Computed values

1. B4 ZnO, Ag dopant on a Zn site paired with the Li interstitial, charge +1, spin 1/2, about Cs symmetry, nucleus: Ag with 4 O at 2.03 to 2.38 Å and 1 Li at 2.60 Å, part of the defect and with the most spin: r2SCAN on HSE06 geometries (remark: transition-metal guests' couplings missed their lab check; the orbital term is left out, and may be large) Fermi contact term a for ¹⁰⁷Ag -64.8 MHz, (A_∥ − A_iso)/2 for ¹⁰⁷Ag -21.6 MHz